First-principles data

According to r2SCAN+D4, trigonal RbAg3Te2 (P-3m1) (+0.8% biaxial strain in the (0001) plane) has a static k value of 7.0. At the MS-B86bl level, tetragonal Cu2CdCl4 (P-42m) shows a volume per atom of 25.1 Å³ per atom. At the MACE-MPA-0 (machine-learned potential) level, monoclinic Li2PbGeTe3Se (Cm) shows a volume per atom of 30.2 Å³ per atom. At the PBEsol level, LaYBi2O4Se2 (Amm2) shows a volume per atom of 18.3 Å³ per atom.